Computed values

* monoclinic W2SrO6(010) surface in C2/m, 17.6 Å film: DFT (LDA) (remark: doubtful: it includes the strain energy of another functional's geometry) surface energy γ 1.30 J/m2
* monoclinic Zn6Cd2Se5STe2 in Cm: DFT-HSE06 calculated band gap 1.45 eV
* hexagonal barium nickelate (BaNiO3) in P6_3mc: RS-DDH calculated widest band gap in the vicinity of the Fermi level 3.391 eV, calculated energy gap between occupied and unoccupied states 3.391 eV
* orthorhombic GaInS2Se in Cmc2_1, ultrathin sheet, 1 layer: HSE06+D3 calculated minimum direct energy gap 3.083 eV